Computed values

With r²SCAN+U, we obtain for rhombohedral Na₃Tl₃PuBr₈ (R-3m) an energy of formation of -1.48 eV/atom. With DFT (r2SCAN), we obtain for orthorhombic RbKMgH₄ (Cmcm) an energy of formation of -0.34 eV/atom.